DFT results

germanium-I, single vacancy neighboring an O interstitial, in its lowest form at each charge / HSE06 / ΔV$_{rel}$ (q = -1, E$_{F}$ = E$_{V}$) -11.2 Å3 / relaxation volume of the defect with charge -1, electron chemical potential at the CBM -19.4 Å3 / biaxial strain coefficient of the defect formation energy ((001) plane, tensile positive), lowest value over all orientations, charge state -1, Fermi energy at the valence-band edge -3 meV/% / maximum dE_f/dε over defect orientations for biaxial tensile strain in the (001) plane, q = -1, E$_{F}$ at the VBM 202 meV/% / strain derivative of the defect formation energy for uniaxial stress along [110] (tensile strain positive), charge state -1, E$_{F}$ at the VBM, minimum over defect orientations -1 meV/% / upper limit over orientations of the formation energy vs. tensile strain slope, uniaxial stress along [110], charge -1, Fermi energy at the valence band edge 138 meV/%